Calculations on Lu2MgSe4 (Cmmm) with hybrid DFT (HSE06) yield a calculated band gap of 1.01 eV.
Calculations on RbNbS2 (P63/mmc, hexagonal) with DFT-PBE yield a calculated band gap of 0.77 eV.
With hybrid DFT (HSE06), we obtain for lutetium oxyhydroxide (LuO(OH)) (Pmn21, orthorhombic) a calculated band gap of 5.58 eV.
Calculations on Ti6RhGa (Pm-3, cubic) with DFT-PBE yield a calculated band gap of 0.00 eV.
Calculations on TlAlI4 (Pmn21) with HSEsol yield a calculated band gap of 3.83 eV.
With r2SCAN+U, we obtain for norsethite-type barium manganese carbonate (R-3m, rhombohedral) a calculated band gap of 3.94 eV.
With r2SCAN+U, we obtain for MnV3O5 (P-1, triclinic) a calculated band gap of 0.83 eV.
Calculations on K3TaSe4 (I-43m) with r2SCAN+rVV10 yield a calculated band gap of 2.29 eV.
With r2SCAN+U, we obtain for Sr4MnO5 (Pmn21, orthorhombic) a calculated band gap of 1.85 eV.
Calculations on strontium peroxide (SrO2) (P63/mmc, hexagonal) with DD-r2SCANH with spin-orbit coupling yield a calculated band gap of 6.71 eV.
Calculations on dysprosium oxide (Dy2O3) (R-3, rhombohedral) with hybrid DFT (HSE06) (remark: 4f levels left out) yield a calculated band gap of 5.65 eV. As measured, Dy2O3 (Ia-3) has a band gap of 5.0 eV.
With DFT-PBE, we obtain for Hf2V3Cr (R-3m, rhombohedral) a calculated band gap of 0.00 eV.
Calculations on tetragonal silver gallium sulfide with r2SCANh yield a calculated band gap of 2.26 eV. As measured, it has a band gap of 2.64 eV (300 K, direct, absorption).
With DFT (r2SCAN), we obtain for RbAg2As (I41/amd, tetragonal) a calculated band gap of 0.55 eV.
Calculations on K2PtCl6-type rubidium hafnium chloride with DFT (r2SCAN) yield a calculated band gap of 4.57 eV.
Calculations on CaBi2Se4 (R-3m, rhombohedral) with HSE06 with spin-orbit coupling yield a calculated band gap of 0.41 eV.